DFT results

Compound & Space group & Functional & Wavenumber of the lowest-lying optical phonon at the Brillouin zone centre (negative if imaginary) [cm⁻¹] \\
\hline
In₄Al₂N₃As₃ & P3m1 & PET-MAD-S 1.6 (machine-learned potential) & 30.45 \\